{"formula": "As8Se3", "sg": "R-3m", "case": "Br substituting for Se (6-fold site), 1 in 12", "xc": "rVV10", "substitution energy [eV]": -0.16}
{"formula": "Cd7HgS7Se", "sg": "Cm, No. 8", "case": "Ga_Cd center (site 4 of 5), on 1 of 14 sublattice sites", "xc": "r2SCAN-L", "remark": "doubtful: it includes the strain energy of another functional's geometry", "substitution energy [eV]": 0.79}
{"formula": "RuAg2Zn5", "sg": "C2/m, No. 12", "case": "Cu_Zn center (next to 4 Ru and 8 Zn), on 1 of 20 sublattice sites", "xc": "hybrid DFT (HSE06)", "substitution energy [eV]": -0.14}
{"formula": "4H-SiC", "case": "Zn_Si center (site 2 of 2), on 1 of 16 sublattice sites", "xc": "DFT (PBEsol)", "remark": "doubtful", "substitution energy [eV]": 4.24}
{"formula": "Sr2AgCu3P4", "sg": "C222", "case": "Mn substituting for Cu (5-fold site), 1 in 9", "xc": "MACE-MPA-0 (machine-learned potential)", "substitution energy [eV]": -0.82}
{"formula": "1T-PtSe2", "case": "Pb_Pt center, on 1 of 9 sublattice sites", "xc": "PET-OMat-S (machine-learned potential)", "remark": "doubtful: it includes the strain energy of another functional's geometry", "substitution energy [eV]": 1.17}
{"formula": "La2AgZn4Ge3", "sg": "C222, No. 21", "case": "Al_Ge center (4-fold site), on 1 of 9 sublattice sites", "xc": "r2SCAN+SOC", "substitution energy [eV]": -0.06}
{"formula": "RbRuCl6", "sg": "R-3m", "case": "F substituting for Cl, 1 in 24", "xc": "DFT (PBEsol)", "substitution energy [eV]": -1.53}